DFT results

crystal	space group	theory	remark	energy of mixing from SnTe and SrTe in the Fm-3m structure [meV/atom]
SrSnTe2	P4/mmm	GGA-PBEsol	doubtful: the cell and its end members may not have kept one structure	42.05